We ran LDA on Ta2HfS2Se4 (space group P3m1) and found that its density of states within about 0.2 eV of the Fermi level is 0.635 states/eV per atom.
When RuCo2IrSi4 (space group Pmmm) (at 10 gigapascals) is calculated with PBEsol, the density of states within about 0.2 eV of the Fermi level is 0.508 states/eV per atom.
When hexagonal yttrium disilicide (uniaxial strain ∥ [0001]: -1%) is calculated with TPSS, the density of states within about 0.2 eV of the Fermi level is 0.569 states/eV per atom and the mean Fermi velocity is 7.175 10⁵ m/s.
We ran PBEsol on La4AsS3 (space group R-3m) (remark: doubtful: differences from other cells or methods may come from unequal k-meshes, smearings or other settings) and found that its density of states within about 0.2 eV of the Fermi level is 0.451 states/eV per atom.
When WRu4 (space group I4/m) is calculated with LDA, the density of states within about 0.2 eV of the Fermi level is 1.002 states/eV per atom.
When AlPtSr2 (space group R3m) ((0001) plane strained biaxially by +2.4%) is calculated with LDA, the density of states within about 0.2 eV of the Fermi level is 0.832 states/eV per atom and the mean Fermi velocity is 4.203 10⁵ m/s.
We ran r2SCAN on La2Sb (space group I4/mmm) ((001) plane strained biaxially by +3.6%) and found that its density of states within about 0.2 eV of the Fermi level is 1.345 states/eV per atom, its energy relative to the unstrained cell is 24.45 meV/atom and its mean in-plane stress, positive in tension is 2.927 GPa.
We ran BLYP on Ag3CoSc4 (space group P4/mmm) (uniaxial strain ∥ [001]: +3.6%) and found that its density of states within about 0.2 eV of the Fermi level is 0.917 states/eV per atom, its spin polarisation near the Fermi level is -2.84 % and its largest spin moment on one atom is 0.553 μB.
When NbC (niobium carbide) (space group P-6m2) is calculated with PBEsol, the density of states within about 0.2 eV of the Fermi level is 0.809 states/eV per atom, the mean Fermi velocity is 3.702 10⁵ m/s, the shear modulus (Hill average) is 107.3 GPa, the Young's modulus (Hill average) is 286.4 GPa, the elastic constant C11 is 482.9 GPa and the elastic constant C12 is 174.3 GPa. When NbC (Fm-3m) is measured, the shear modulus is 182 GPa and the Young's modulus is 580 GPa.
We ran MS-B86bl on Mn3Ni5 (space group I4/mmm) and found that its density of states within about 0.2 eV of the Fermi level is 0.799 states/eV per atom, its spin polarisation near the Fermi level is -65.98 % and its largest spin moment on one atom is 3.655 μB.
We ran OFR2 on Co2FeTa2 (space group Immm) and found that its density of states within about 0.2 eV of the Fermi level is 0.887 states/eV per atom, its spin polarisation near the Fermi level is 3.91 % and its largest spin moment on one atom is 1.955 μB.
We ran r²SCAN-L on InNi2Pd (space group P4/mmm) ((001) plane strained biaxially by +2%) and found that its density of states within about 0.2 eV of the Fermi level is 0.853 states/eV per atom, its mean Fermi velocity is 2.678 10⁵ m/s, its spin polarisation near the Fermi level is -60.08 % and its largest spin moment on one atom is 0.335 μB.
When SnNiCu2 (space group P4/mmm) (-4.5% axial strain along [110] at fixed cross-section) is calculated with r2SCAN, the density of states within about 0.2 eV of the Fermi level is 0.386 states/eV per atom, the mean Fermi velocity is 7.842 10⁵ m/s, the energy relative to the unstrained cell is 24.78 meV/atom and the uniaxial stress, positive in tension is -14.55 GPa.
We ran PBEsol on Mn3BeTe4 (space group P-4m2) (constrained to the BeZn3Te4 lattice) and found that its density of states within about 0.2 eV of the Fermi level is 0.510 states/eV per atom, its spin polarisation near the Fermi level is -45.50 % and its largest spin moment on one atom is 4.121 μB.
When Ir8Ge (space group I4/mmm) is calculated with PBEsol, the density of states within about 0.2 eV of the Fermi level is 1.179 states/eV per atom.
We ran HSE12 on CuCo2Ni (space group I-4m2) and found that its density of states within about 0.2 eV of the Fermi level is 0.145 states/eV per atom, its spin polarisation near the Fermi level is 36.33 % and its largest spin moment on one atom is 2.141 μB.
When TiV2Cr (space group Immm) is calculated with HSE06, the density of states within about 0.2 eV of the Fermi level is 0.910 states/eV per atom and the mean Fermi velocity is 3.536 10⁵ m/s.
When TiNbCo5Al (space group Pmm2) is calculated with rSCAN, the density of states within about 0.2 eV of the Fermi level is 0.729 states/eV per atom.
When SmCo3B (space group Pm-3m) (on the lattice of SmRh3B) is calculated with PBEsol+SOC, the density of states within about 0.2 eV of the Fermi level is 2.772 states/eV per atom, the largest spin moment on one atom is 5.120 μB and the largest orbital moment on one atom, in size is 2.325 μB.
We ran r2SCAN on WNb3Ta4 (space group P4/mmm) and found that its density of states within about 0.2 eV of the Fermi level is 1.222 states/eV per atom.
When CoMoZr4 (space group I422) (constrained to the Zr4FeCo lattice) is calculated with MS2, the density of states within about 0.2 eV of the Fermi level is 1.163 states/eV per atom.
We ran r2SCAN on MnCu4ZnAlGa (space group P4/mmm) (on the lattice of MnCu4ZnInGa) and found that its density of states within about 0.2 eV of the Fermi level is 0.312 states/eV per atom, its spin polarisation near the Fermi level is -19.30 % and its largest spin moment on one atom is 3.881 μB.
When Mg5TiZr4 (space group P4/mmm) ((001) plane strained biaxially by +2%) is calculated with HSE06, the density of states within about 0.2 eV of the Fermi level is 0.395 states/eV per atom.
We ran HSEsol on W2TiTa (space group Fm-3m) and found that its density of states within about 0.2 eV of the Fermi level is 0.934 states/eV per atom and its mean Fermi velocity is 6.752 10⁵ m/s.
When PtIrSi2 (space group Pmc2_1) is calculated with vdW-DF-C09, the density of states within about 0.2 eV of the Fermi level is 0.158 states/eV per atom.
When Cr2VTa5 (space group I4/mmm) is calculated with PBEsol, the density of states within about 0.2 eV of the Fermi level is 1.297 states/eV per atom.
When Cr2Sr2O5 (space group Pmmm) is calculated with PBEsol, the density of states within about 0.2 eV of the Fermi level is 0.619 states/eV per atom and the spin polarisation near the Fermi level is 86.90 %.
We ran LDA on NiZr6Se2 (space group P-62m) and found that its density of states within about 0.2 eV of the Fermi level is 0.648 states/eV per atom.
When Sn2TaSSe5 (space group P3m1) ((0001) plane strained biaxially by -1.5%) is calculated with SCAN, the density of states within about 0.2 eV of the Fermi level is 0.250 states/eV per atom.
We ran r2SCAN on MoTaN (space group P4/nmm) (at 3 gigapascals) and found that its density of states within about 0.2 eV of the Fermi level is 0.255 states/eV per atom.
When VTaHf2Ge2 (space group Immm) is calculated with TPSS, the density of states within about 0.2 eV of the Fermi level is 0.451 states/eV per atom.
We ran MS-PBEl on InSn (space group P-6m2) and found that its density of states within about 0.2 eV of the Fermi level is 0.523 states/eV per atom.